Simulation summary

When an As dopant on a Se site in hexagonal FeSe (iron selenide) (P63/mmc) (As doping level: 25%) is calculated with PBEsol (remark: doubtful), the net spin moment of the cell is 5.38 μB and the largest spin moment on one atom is 1.483 μB.

We ran TPSS on an In dopant on a Ge site (site 1 of 2) in orthorhombic HfGe2SiO8 (Pmmm) (1 out of 6) (remark: doubtful) and found that its net spin moment of the cell is 0.004 μB and its largest spin moment on one atom is 0.183 μB.

When a Ge dopant on a Ga site (next to 2 P and 2 Sb) in monoclinic Ga3AlPSb3 (Cm) (Ge doping level: 8.33%) is calculated with PBE (remark: doubtful), the net spin moment of the cell is 0.122 μB and the largest spin moment on one atom is 0.013 μB.

When the neutral Cd vacancy in rhombohedral Be3CdS2Te2 (R3m) (32 atoms per supercell) is calculated with WC (remark: doubtful), the net spin moment of the cell is 0.208 μB and the largest spin moment on one atom is 0.060 μB.

When a S dopant on a Cl site in rhombohedral LiCl (lithium chloride) (R-3m) (doped with 12.5% sulfur and biaxially strained by +1% in the (111) plane) is calculated with SCAN, the net spin moment of the cell is 1 μB and the largest spin moment on one atom is 0.433 μB.

We ran LDA on a neutral Al-on-S antisite in monoclinic Al4Se3S (Cm) (32 atoms per supercell) and found that its net spin moment of the cell is 1 μB and its largest spin moment on one atom is 0.269 μB.

When a Sb dopant on a Cd site (site 1 of 2) in rhombohedral Mg2Cd2HgTe5 (magnesium cadmium mercury telluride) (R3m) (Sb doping level: 16.7%) is calculated with TPSS (remark: doubtful: the moment doesn't fit the electron count, so bands are partly filled on this k-mesh), the net spin moment of the cell is 0.778 μB and the largest spin moment on one atom is 0.182 μB.

We ran B3LYP on a neutral Cu-on-In antisite in trigonal Cu2InAlO4 (copper indium aluminum oxide) (P-3m1) (32 atoms per supercell) (remark: doubtful) and found that its net spin moment of the cell is 2 μB.

We ran PBEsol on neutral H at an interstitial site in monoclinic HfZr2TiO8 (hafnium zirconium titanium oxide) (Pm) (24 atoms per supercell) and found that its net spin moment of the cell is 1 μB and its largest spin moment on one atom is 0.452 μB.

When a vanadium dopant on a Mn site in orthorhombic LiCoMnO4 (lithium cobalt manganese oxide) (Imma) (1 out of 4) is calculated with PBE, the net spin moment of the cell is 9.958 μB and the largest spin moment on one atom is 2.539 μB.

We ran PBEsol on the neutral Zr vacancy in tetragonal ZrO2 (24-atom supercell at -1.2% (001) epitaxial strain) and found that its net spin moment of the cell is 4 μB and its largest spin moment on one atom is 0.551 μB.

We ran PBE on a Cd dopant on an In site (site 2 of 2) in trigonal In2GaP3 (indium gallium phosphide) (P3m1) (1 out of 8) (remark: doubtful) and found that its net spin moment of the cell is 0.000 μB and its largest spin moment on one atom is 0.000 μB.